Simulation summary

DFT-r2SCAN run on monoclinic HfO2 (P21/c), Lu on Hf's site next to interstitial Cu, charge 0 (remark: such values missed their lab check) finished: initial-state O 1s ΔBE referenced to the defect-free host (1 atom, distance to defect center 1.6 Å, algebraic minimum over 2 nonequivalent sites at that distance) = 0.24 eV, O 1s BE shift vs. defect-free bulk in the initial-state approximation (single atom 1.6 Å from the defect centre, higher-valued of 2 environments at this distance) = 0.50 eV, initial-state O 1s core-level binding energy shift relative to the pristine crystal for an atom 2.5 Å from the defect center = -0.24 eV, initial-state O 1s core-level binding energy shift relative to the pristine crystal for an atom 2.6 Å from the defect center = -0.22 eV, initial-state O 1s core-level binding energy shift relative to the pristine crystal for an atom 2.8 Å from the defect center = -0.18 eV, initial-state O 1s core-level binding energy shift relative to the pristine crystal, averaged over 2 atoms at 3.0 Å from the defect center (lower value of 2 inequivalent site types at that distance) = 0.12 eV
DFT-r2SCAN run on ZrSiO4 (I41/amd), Al on Si's site next to P on Si's site, charge 0 (remark: such values missed their lab check) finished: initial-state O 1s core-level binding energy shift relative to the pristine crystal for an atom 1.8 Å from the defect center = 0.88 eV, initial-state O 1s core-level binding energy shift relative to the pristine crystal for an atom 1.9 Å from the defect center = -0.65 eV, initial-state O 1s core-level shift (CLS) in binding energy vs. pristine bulk, mean over 2 atoms 2.0 Å from the defect centre = 0.90 eV, initial-state O 1s core-level shift (CLS) in binding energy vs. pristine bulk, mean over 2 atoms 2.1 Å from the defect centre = -0.69 eV, initial-state O 1s core-level binding energy shift relative to the pristine crystal for an atom 3.3 Å from the defect center = 0.92 eV, initial-state O 1s core-level binding energy shift relative to the pristine crystal for an atom 3.5 Å from the defect center = -0.72 eV
DFT-r2SCAN run on β-Ga₂O₃, Sn on the Ga site paired with In on the Ga site, net charge +1, at the Ga lattice position having 6 O atoms 1.94 to 2.07 Å away (remark: such values missed their lab check) finished: oxygen 1s initial-state chemical shift in binding energy, referenced to the perfect lattice and averaged over the 2 atoms in the higher-valued of 2 distinct sets lying 3.3 Å from the centre of the defect = 0.73 eV, initial-state O 1s core-level binding energy shift relative to the pristine crystal for an atom 3.4 Å from the defect center = 0.25 eV
DFT-r2SCAN run on MgO, Ga on the Mg site paired with Al on the Mg site, net charge 0 e (remark: such values missed their lab check) finished: initial-state O 1s core-level shift (CLS) in binding energy vs. pristine bulk, mean over 2 atoms 1.5 Å from the defect centre = -0.01 eV, initial-state O 1s core-level shift (CLS) in binding energy vs. pristine bulk, mean over 2 atoms 2.5 Å from the defect centre = 0.45 eV, initial-state O 1s core-level shift (CLS) in binding energy vs. pristine bulk, mean over 2 atoms 2.7 Å from the defect centre = -0.43 eV, initial-state O 1s core-level shift (CLS) in binding energy vs. pristine bulk, mean over 2 atoms 3.3 Å from the defect centre = 0.36 eV, initial-state O 1s core-level shift (CLS) in binding energy vs. pristine bulk, mean over 2 atoms 3.5 Å from the defect centre = -0.41 eV